Computed values

Calculations on the band of the bend of OH bonded to two Hf (the higher in wavenumber of 2 such; 3 modes per cell) at the reacting site before the step N-H* + HfCl4 → N-HfCl3* + HCl on monoclinic HfO$_2$(001) surface after amination, with 3.8 bridging NH$_2$ per nm² and 3.8 bridging OH per nm² (1.1 nm² cell) with PBEsol (remark: such values missed their lab check in r2SCAN+rVV10) yield an intensity-weighted ⟨ν̃_harm⟩ of 1206 cm^-1.
Calculations on a bilayer of WSiGeN4 (N-Ge-N-W-N-Si-N from the bottom) on WSiGeN4 (N-Si-N-W-N-Ge-N from the bottom) in AbBcBbA BaAcAaB stacking (sites lettered from the bottom, anions in capitals) with rev-vdW-DF2 with spin-orbit coupling (remark: not checked against measurements) yield an absolute Γ-point VBM position (referenced to the vacuum above) of -5.098 eV, a layer-projected weight of the valence band maximum (VBM) on layer 1 from the bottom of 50 %, a layer-projected weight of the valence band maximum (VBM) on layer 2 from the bottom of 50 %, an E$_{CBM}$ at K w.r.t. the vacuum above the top surface of -3.587 eV, a proportion of the conduction-band-edge state localised in layer 1 from the bottom of 50 % and a proportion of the conduction-band-edge state localised in layer 2 from the bottom of 50 %.
Calculations on the band of the bend of OH bonded to Si (mixed with the Si-O stretch of OH bonded to Si; motion of the slab's own bonds; the 2nd highest in wavenumber of 3 such; one mode per cell) at the reacting site before the step Hf-O-H* + ZrCl4 → Hf-O-ZrCl3* + HCl (earlier: HfCl4 binds at O-H and loses Cl as HCl, then H2O replaces the grafted group's Cl with OH, releasing HCl (three times)) on α-cristobalite SiO$_2$(101) slab bearing 4.9 single silanols (≡Si-OH) per square nanometer of surface (1.6 nm² cell) with PBEsol (remark: such values missed their lab check in r2SCAN+rVV10) yield a band position (harmonic approximation) of 991 cm^-1.
Calculations on a single Mg atom adsorbed at the B step edge (triangular microfacet) of Zn(0001) with transition-state theory on RPBE with r2SCAN+rVV10's prefactor (remark: the same calculation in r2SCAN+rVV10 missed its lab check on barriers; the prefactor is assumed, and may be tenfold off; only a scale, as the barrier is under 3 kT) yield a per-path rate constant for interlayer exchange down the step at 25 °C of 5.5e+11 s⁻¹, a per-path rate constant for interlayer exchange down the step at 100 °C of 6.8e+11 s⁻¹, a per-path rate constant for interlayer exchange down the step at 250 °C of 8.7e+11 s⁻¹ and a per-path rate constant for interlayer exchange down the step at 400 °C of 1e+12 s⁻¹.
Calculations on a (20$\bar{2}$1) slab of hexagonal Co [No. 194] (unreconstructed, terrace ending in a close pair of planes, vicinal to (10-11), second lowest-energy edge termination in PBEsol, whose least coordinated atom is Co with 6 neighbours) with LDA on rescaled PBEsol geometries (remark: not checked against measurements) yield a work function φ of 4.86 eV. Experimentally, Co (hcp, P63/mmc) has a work function of 5 eV.
With ωB97X-D3(BJ), we obtain for gaseous CrO2(OH)(OiPr)⁻ (doublet, anion of: hydroxo(isopropoxo)dioxochromium) a min. Cr-O distance (centre to ligand) of 1.587 angstrom, a longest Cr–O distance from the central atom to a ligand of 1.837 angstrom, an O-Cr-O bond angle (min.) of 94 degrees and a maximum bond angle θ(O-Cr-O) of 117 degrees.
With RPBE//r2SCAN+rVV10, we obtain for the etch step *RuO3 + *F → RuO3F(g) (the Ru is an adatom, and takes F from the terrace) on (10$\bar{1}$0) surface of ruthenium carrying 4.4 F per nm² on the terrace (0.92 nm² cell) (remark: not checked against measurements; its electronic state is in doubt; r2SCAN+rVV10's magnetism here may be an artefact; the open-shell product is less sure; the saddle may be that of another motion) an overall barrier height with desorption, max(E$_j$ − E$_i$) for state j after state i of 4.34 eV.
Calculations on an F atom (bonded to Ti) of intact adsorbed TiF4 on bare Mo(110) (coverage 0.89 per nm²) with r2SCAN ΔSCF on r2SCAN+rVV10 geometries (remark: its lab check passed, but had no case like this) yield a F 1s binding energy (referenced to the Fermi level, calibrated to one measured line) of 684.06 eV.
Calculations on the elementary step HfF$_4$* → HfF$_3$* + F* on the Si-terminated (210) surface of HfSi (cell with b < c < a) with harmonic transition-state theory on rev-vdW-DF2 (remark: this method missed its lab check on barriers) yield a log10(k$_f$/s⁻¹) at 200 °C of 4.8, a log10(k$_f$/s⁻¹) at 300 °C of 6.3, a log10(k$_f$/s⁻¹) at 400 °C of 7.4, a log10 k$_b$ (s⁻¹ per site, unit coverages) at 300 °C of 9.1 and a common logarithm of the reaction probability per molecule striking the surface from the gas at 300 °C of 0.0.
With HSE06//r2SCAN+rVV10, we obtain for the reaction OH(surface) + HBr(g) → Br(surface) + H2O(g) on GaN(10-10), with one OH on each top Ga and one H on each top N, after replacing 1.0 OH per nm² by Br (0.99 nm² cell) (remark: not checked against measurements) a mean ΔE$_{rxn}$ from zero up to this coverage of -0.64 eV.
With r2SCAN+rVV10 on rescaled r2SCAN geometries, we obtain for N migration by the interstitial mechanism in TaSi2 [P6222] (remark: not checked against measurements; a lower path may have been missed) a migration energy for three-dimensional diffusion excluding zero-point energy of 1.18 eV and an energy barrier to diffusion in 3D with zero-point vibrational energy from r2SCAN of 1.14 eV.
With HSE06 on r2SCAN+rVV10 geometries, we obtain for GaN in the flat-layer P6_3/mmc-type hexagonal structure (planarity imposed), with Zn on 12.5% and Sn on 12.5% of cation sites (stress-free, one quasi-random Ga36Zn6Sn6N48 cell) (remark: not checked against measurements) a relative energy with respect to the wurtzite phase of 402.2 meV per formula unit.